{"formula": "KRh₂As₂ (potassium rhodium arsenide)", "sg": "I4/mmm", "case": "r2SCAN-relaxed structure", "xc": "r2SCAN with spin–orbit coupling", "ballistic conductance per area (across the (001) plane) [×10¹⁵ S/m²]": 0.0995, "ballistic conductance per area (across the (100) plane) [×10¹⁵ S/m²]": 0.374, "ballistic conductance per area (across the (110) plane) [×10¹⁵ S/m²]": 0.362, "ballistic conductance per area (across the (101) plane) [×10¹⁵ S/m²]": 0.360, "ballistic conductance per area (across the (111) plane) [×10¹⁵ S/m²]": 0.355}